Computed values

| compound | space group | case | method | result |
|---|---|---|---|---|
| Ag2NiMnO4 | P2/m | - | r²SCAN+U | density ρ 6.93 g/cc; decomposition energy ΔE<sub>d</sub> (compound minus competing phases) -52 meV atom⁻¹ |
| lutetium tungstate (Lu<sub>2</sub>W<sub>3</sub>O<sub>12</sub>) | Pba2 | - | r²SCANh | total magnetic moment per atom 0.00 μB/atom |
| C1 Re2 Ta3 W1 | Fd-3m | - | r²SCAN | shear modulus 129 GPa; Young modulus 340 GPa |
| Cu9 Eu2 In8 | R-3m | - | r²SCAN | bulk modulus B<sub>0</sub> 86 GPa |
| Be1 S3 Si1 | P4<sub>2</sub>/mnm | - | r²SCAN | density ρ 2.34 g/cc; energy of cohesion 4.38 eV per atom |
| C1 Hf3 N1 | Fddd | - | r²SCAN | V/N 14.3 Å³ per atom |
| TaNiOs | Pnma | (001) surface, no spin | r²SCAN | surface energy 2.56 J/m2 |
| O16 Sn3 Ti4 Zr1 | Pc | - | r²SCAN | density ρ 5.45 g/cc; decomposition energy ΔE<sub>d</sub> (compound minus competing phases) 23 meV atom⁻¹; energy of cohesion 6.13 eV per atom |